Formula	Space group	Case	Method	Remark	Surface formation energy [J/m²]
rhombohedral Fe6ZrGe4	R-3m	(0001)-oriented surface, slab thickness = 19.7 Å	r²SCAN	not the ground state	1.52
Sr3Au2Sn	P4/mmm	(101) surface, 14.4 Å film	HSE06	doubtful: it includes the strain energy of another functional's geometry	0.73
orthorhombic Ti2ZnO	Cmcm	(001)-oriented surface, slab thickness = 10.3 Å	MACE-MPA-0 (machine-learned potential)	-	1.28
CoNiCu	P4/nmm	(100) surface, 6.2 Å film	r²SCAN	doubtful: it includes the strain energy of another functional's geometry	2.26
Au6Ag5Ge	C2/m	(010) surface, 13.0 Å film	MACE-MPA-0 (machine-learned potential)	-	0.81
Mo2Co3Si4	Imm2	(010) surface, 17.3 Å film	SOGGA	doubtful: it includes the strain energy of another functional's geometry	2.67
monoclinic Au3Sn2Sb	C2/c	(010)-oriented surface, slab thickness = 8.5 Å	r²SCAN	-	0.67
orthorhombic VRh2	Pnma	(100)-oriented surface, slab thickness = 10.3 Å	r²SCAN	-	2.70
hexagonal Co3Pd	P6_3/mmc	(0001)-oriented surface, slab thickness = 8.2 Å	GGA-PBEsol	-	2.26
orthorhombic Ta4Ga2C	Pbam	(100)-oriented surface, slab thickness = 10.8 Å	MACE-MPA-0 (machine-learned potential)	-	2.03
rhombohedral BaHfP2	R-3m	(11-20)-oriented surface, slab thickness = 7.8 Å	PET-OMat-S (machine-learned potential)	-	0.68
tetragonal TiNi2Cu	P4/mmm	(110)-oriented surface, slab thickness = 4.3 Å	HSE12	doubtful: it includes the strain energy of another functional's geometry	1.79
tetragonal Co2PtSi2	P4/mbm	(100)-oriented surface, slab thickness = 16.5 Å	r²SCAN-L	doubtful: it includes the strain energy of another functional's geometry	1.92
Sr2Rh3Sb4	Fmmm	(001) surface, 6.6 Å film	HSE06	doubtful: it includes the strain energy of another functional's geometry	0.29
tetragonal Nb2Ir2In	P4/mbm	(100)-oriented surface, slab thickness = 3.8 Å	LDA	doubtful: it includes the strain energy of another functional's geometry	2.29
CaCuAs	P-6m2	(11-20) surface, 10.2 Å film	GGA-PBEsol	-	1.15